Calculated properties

PET-OMat-S (machine-learned potential) gives Ni on the Ge site (Ni_{Ge}) in chalcopyrite cadmium germanium phosphide (I4̄2d) (1-in-8 replacement) a substitutional energy of 1.09 eV.

r2SCAN gives Bi substituting for Cd in BeCdGe2As4 (I-4) (1 in 5) a substitutional energy of 2.41 eV.